First-principles data

When K2SnO3 in Pnma, no. 62 is calculated with DFT (LDA), the formation energy is -1.92 eV/atom.
We ran MACE-MPA-0 (machine-learned potential) on Co3Ge2 in P-6m2 and found that its formation energy is -0.11 eV/atom.
We ran PET-OMat-S (machine-learned potential) on BaZn2Ga2 in P4/nmm and found that its formation energy is -0.34 eV/atom.
When CsRbSnBrCl5 in Imm2, no. 44 is calculated with DFT (LDA), the formation energy is -1.71 eV/atom.
When La2TaAsO8 in Cm, no. 8 is calculated with revPBE, the formation energy is -2.66 eV/atom.
We ran PBE+D4 on ordered AlP0.4As0.6 in Imm2, no. 44 (remark: doubtful: it includes the strain energy of another functional's geometry) and found that its formation energy is -0.51 eV/atom.
When ordered Mo0.75W0.25O3 in Im-3m, no. 229 is calculated with DFT-PBEsol (remark: doubtful: it includes the strain energy of another functional's geometry), the formation energy is -2.02 eV/atom.
When In3PSb2 in P3m1, no. 156 is calculated with DFT (LDA), the formation energy is -0.09 eV/atom.
When TiPtSi2 in Pmn2_1, no. 31 is calculated with optB88-vdW (remark: doubtful: it includes the strain energy of another functional's geometry), the formation energy is -0.44 eV/atom.
When HfGe2N4 in Fd-3m is calculated with PET-OMat-S+D3(BJ) (machine-learned potential), the formation energy is -0.52 eV/atom.
When Cd4S2TeSe in Pm is calculated with PET-OMAD-S (machine-learned potential), the formation energy is -0.54 eV/atom.
When ordered Ba0.25Sr0.25Ca0.5TiO3 in I4/mmm, no. 139 is calculated with DFT-PBEsol (remark: doubtful: it includes the strain energy of another functional's geometry), the formation energy is -3.21 eV/atom.
We ran DFT-PBEsol on h-MgO in P63/mmc and found that its formation energy is -2.70 eV/atom. Experiment gives MgO (NaCl type, Fm-3m) a formation enthalpy of -601.7 kJ/mol, or -3.118 eV/atom (298 K).
When AlNbO4 in Cmc2_1, no. 36 is calculated with r2SCAN+rVV10, the formation energy is -2.90 eV/atom.
We ran DFT-PBEsol on MoCoNiSi3 in R3m and found that its formation energy is -0.35 eV/atom.
When InAl2BP4 in Pm, no. 6 is calculated with DFT-PBE, the formation energy is -0.27 eV/atom.
When a 2D form of In6Te5S is calculated with RPBE (remark: doubtful: it includes the strain energy of another functional's geometry), the formation energy is -0.38 eV/atom.
We ran WC on AgAsO2 in C2, no. 5 (remark: doubtful: it includes the strain energy of another functional's geometry) and found that its formation energy is -0.76 eV/atom.
We ran LAK on InGaSc2Al2N6 in Cm, no. 8 (remark: doubtful: it includes the strain energy of another functional's geometry) and found that its formation energy is -1.20 eV/atom.
We ran MACE-MPA-0 (machine-learned potential) on CdHgAsI in R3m, no. 160 and found that its formation energy is -0.23 eV/atom.
We ran PBE+D3(BJ) on ordered InTe0.5Se0.5 in Cm, no. 8 and found that its formation energy is -0.36 eV/atom.
We ran PET-OMat-S (machine-learned potential) on WTaSi4 in Cmmm, no. 65 and found that its formation energy is -0.35 eV/atom.
We ran DFT (LDA) on a 2D form of Ga3TeSe2 (remark: doubtful: it includes the strain energy of another functional's geometry) and found that its formation energy is -0.41 eV/atom.
When ordered Hf0.75Zr0.25S2 in P2/m, no. 10 is calculated with PET-MAD-S 1.6+D3(BJ) (machine-learned potential), the formation energy is -1.90 eV/atom.